Mg2NiAu (P4/mmm) by r²SCAN → density of states at the Fermi level 0.43 per eV per atom
Mg3Ag2Ga4Al2 (P-3m1) by r²SCAN → density of states at the Fermi level 0.21 per eV per atom
La4NbN5 (I4) by r²SCAN → density of states at the Fermi level 0.33 per eV per atom
Hf2GeN (P63/mmc) by r²SCAN → density of states at the Fermi level 0.34 per eV per atom
HfTa3Cr8 (P3m1) by r²SCAN → density of states at the Fermi level 0.64 per eV per atom
TiTa2V2B6 (Cmmm) by r²SCAN → density of states at the Fermi level 0.24 per eV per atom
LiYGa4 (P-6m2) by r²SCAN → density of states at the Fermi level 0.068 per eV per atom
La2Ni9Si (Cmmm) by r²SCAN → density of states at the Fermi level 0.69 per eV per atom
MnPd6Pt (Fm-3m) by r²SCAN → density of states at the Fermi level 0.98 per eV per atom
Ir5PtAl6 (Cmmm) by r²SCAN → density of states at the Fermi level 0.23 per eV per atom
D023 MgAg3 by r²SCAN → density of states at the Fermi level 0.24 per eV per atom
Sr8AgZn2 (Cm) by r²SCAN → density of states at the Fermi level 0.80 per eV per atom
CuTaNbTe4 (Pm) by r²SCAN → density of states at the Fermi level 0.43 per eV per atom
Sr5Ga2Bi6 (Pbam) by r2SCAN+rVV10 → density of states at the Fermi level 0.073 per eV per atom
Ti2CoB2 (Cmmm) by r²SCAN → density of states at the Fermi level 0.42 per eV per atom
Cr2Se3 (P-1) by r²SCAN → density of states at the Fermi level 0.15 per eV per atom
V2CrSi (P42/mmc) by r²SCAN → density of states at the Fermi level 0.52 per eV per atom
Ba2PtBi6 (P-3m1) by r2SCAN+rVV10 → density of states at the Fermi level 0.69 per eV per atom
Ra4RhI4 (C2/m) by r2SCAN+rVV10 → density of states at the Fermi level 0.27 per eV per atom
Ti2TaMo (F-43m) by r²SCAN → density of states at the Fermi level 0.99 per eV per atom
La2PdGa7 (P-4m2) by r²SCAN → density of states at the Fermi level 0.36 per eV per atom
PdAu2Bi2Sb2 (C2/m) by r2SCAN+rVV10 → density of states at the Fermi level 0.39 per eV per atom
Sc6Mg2CN (Fm-3m) by r²SCAN → density of states at the Fermi level 0.53 per eV per atom
SrRh (Cmcm) by r²SCAN → density of states at the Fermi level 0.57 per eV per atom